Calculated properties

pristine (0001) facet of hexagonal-phase La2O3, N atom (bonded to 2 O and La of the surface) of reacted NF3 (split into NO (with O from the slab, on La and O) and 3 × F (on La)), adsorbed at a surface density of 0.83 × 10¹⁴ per cm² / r²SCAN+rVV10 (remark: other products may be lower) / shortest N–O bond length to the surface: 1.18 angstrom / d_max(N–O) to the surface: 1.36 angstrom / N(adsorbate)-La(surface) bond distance: 2.72 angstrom / z coordinate relative to the highest non-hydrogen atom of the slab without adsorbate: 1.7 angstrom